Simulation summary

With ωB97M-V/SMD//B3LYP-D4 with 12 explicit outer waters and a learned potential's vibrations, we obtain for the aqueous conversion of [Cu(CH3S)(H2O)2] (trigonal planar, singlet, ligand bound by 1 thiol S) to [Cu(CH3S)(H2O)2] (T-shaped, singlet, ligand bound by 1 thiol S) (ligand, in any protonation state: methanethiolate) (remark: not checked against measurements; unsure by about 10 kJ/mol) a standard ΔG at 25 °C of 6.0 kJ/mol.
Calculations on the conversion of adsorbed MoO2Cl2 and adsorbed SiCl3 into adsorbed MoO2Cl and adsorbed SiCl4 on Si-terminated tetragonal MoSi2(112) with r2SCAN+rVV10//rev-vdW-DF2 (remark: the same calculation in rev-vdW-DF2 missed its lab check; further bonds break past the saddle) yield an Ea relative to separately adsorbed reactants of 1.51 eV.